Simulation summary

At the r2SCAN+rVV10 level, an O atom (bonded to H and C; accepting an H bond from O, donating 2 H bonds to O) of intact adsorbed acetylacetone (enol) on anatase TiO2(001) hydroxylated to 4.7 terminal OH groups/nm² (adsorbed at a surface density of 0.78 × 10¹⁴ per cm²) (remark: the real surface's full reconstruction is left out) shows a d_O-H of 1.02 Å, a d_O-C of 1.31 Å, a H-bond distance as acceptor, measured to the H on the donor O of 2.04 Å, a d_min(H···O) as H-bond donor of 1.54 Å and a height above the topmost non-hydrogen atom of the adsorbate-free surface of 1.2 Å. At the harmonic transition-state theory on rev-vdW-DF2 level, the reaction Ir(EtCp)(chd)* → Ir(chd)* + (EtCp)* on Ir(211) precovered with 7.7 O per nm² (1.82 nm² cell, chd: 1,3-cyclohexadiene) (remark: this method missed its lab check on clean surfaces' barriers; the barrier may be too high, as the path starts above the reactants' lowest state; may be too fast, as any rise to the separated fragments isn't counted) shows a log10(s_r) at 300 °C, with s_r the reactive sticking coefficient without blocking by the layer of 0.0. At the r2SCAN+rVV10 level, a C atom (in C2H6Al; bonded to 3 H and Al; C-Al 1.96 Å) of reacted AlMe3 (split into C2H6Al (on O) and CH3 (on Zn)) on hydroxyl-terminated wurtzite ZnO(0001) with bridging OH at a surface density of 5.6 nm⁻² (adsorbed at a surface density of 0.92 × 10¹⁴ per cm²) (remark: the slab has an unscreened polarization field; other products may be lower) shows a smallest bond length d(C–H) of 1.09 Å, a d_max(C–H) of 1.10 Å and a height above the topmost non-hydrogen atom of the adsorbate-free surface of 3.4 Å. At the r²SCAN level, Ti_Si-P_C in 4H-SiC (P63mc, No. 186) (on the quasi-cubic site of C and the quasi-cubic site of Si, net spin 0 μB at charge +1 and 1 μB at charge 0) shows a mass-weighted displacement ΔQ between charge states +1 and 0 of 0.76 amu^½ Å and a peak atomic displacement for the +1/0 charge-state pair of 0.08 Å. At the GGA-PBEsol level, C diffusion along the Σ17 (530)[001] symmetric tilt grain boundary in bcc Mo (remark: the same calculation in r2SCAN missed its lab check) shows an E_segr vs the solute in its ground-state site in bulk Mo (<0 = bound) of -2.22 eV. At the r²SCAN level, an O atom (bonded to 2 In and 1 Ga; 3.19 Å from the defect) at an O vacancy (charge +2; the missing O was bonded to 1 Ga and 3 Zn; nearest metals Zn at 2.4 Å, Zn at 2.5 Å, Zn at 2.6 Å, Ga at 2.7 Å and In at 3.1 Å) in amorphous phase of In-Ga-Zn-O with 3:2:1 cation stoichiometry (remark: such values missed their lab check; a learned potential made the glass) shows a C_Q(¹⁷O) of 5.23 MHz and an electric-field-gradient (EFG) asymmetry η of 0.70. At the r2SCAN on HSE06 geometries level, Si_Hf-Si_Hf in hafnon (HfSiO4) (charge +1, spin 1/2, about C1 symmetry, nucleus: Si with 4 O at 1.60 to 1.71 Å, part of the defect, 7.07 Å from the atom with the most spin) shows an integrated spin magnetization in the atom's Voronoi volume of 0.000 electrons. According to r²SCAN, AlAs (F-43m) with Si on 6.25% of the As sites (1.4×10²¹ cm⁻³) (periodic array of neutral dopants, at the undoped r2SCAN lattice, site symmetry -43m) (remark: not checked against measurements) has an average Si nearest-neighbor distance of 2.428 Å, a Si offset from the regular lattice position of 0.00 Å and a ⟨d_NN⟩ of the replaced atom in the pure host of 2.459 Å.